First-principles data

| crystal | system | method | remark | result |
|---|---|---|---|---|
| the aqueous cleavage of the Al-N bond of Al(OH)2(H2O)-NHAl(OH)2(H2O) (a cluster model of AlN) by HF | 3 further explicit waters, etchant at 1 mol/L, a path on which the metal first binds the new group | PBE0-D3(BJ)/SMD//B3LYP-D4 | this method missed its lab check; the change with temperature is unreliable; the metal has fewer neighbors than in many solids, so may react far more easily than its film; the metal may hold too few waters; ωB97M-V's barriers on metals are below measured ones; forms with a further bridge, which can be much lower, were left out | log10 of the Eyring rate per bond in s⁻¹ (80 °C, 1 mol/L of etchant) 5.1 |
| gaseous InHF2 | - | RPBE//r²SCAN+rVV10 | only r2SCAN+rVV10 has a lab check's verdict | dimerisation energy (per dimer, negative if bound) -1.51 eV |
| bare α-Al2O3(0001) | F atom (in F5Mo; bonded to Mo; one of 2 alike) of the adsorbed product of the step MoF6 → MoF5* + F*, coverage 0.73 per nm² | r²SCAN on r²SCAN+rVV10 geometries | the product may have lower forms | Bader charge of F (ground state) -0.51 e; range of the initial-state F 1s shifts over the like atoms (highest less lowest) 0.11 eV |
| gaseous IrCp(PF3) | name: (cyclopentadienyl)(trifluorophosphine)iridium | ωB97M-V without VV10//ωB97X-D3(BJ) | not checked against measurements; a ground state's spin is unsure | mean static electronic polarizability 17.2 Å³ |